an adlayer of atomic N on Si-terminated hexagonal MoSi2(10-11), 1.07 nm² cell by rev-vdW-DF2 (remark: not checked against measurements) -> mean formation energy per adsorbate (0.9 per nm², against N2(g)) -0.50 eV
amorphous InGaZnO_x (In/Ga/Zn molar ratio 1/1/4), Ga atom (bonded to 4 O at 1.83 to 1.91 Å), pristine, quenched model 2 by LAK on r2SCAN geometries (remark: such values missed their lab check; a learned potential made the glass) -> quadrupole coupling C_Q of ⁷¹Ga -9.4 MHz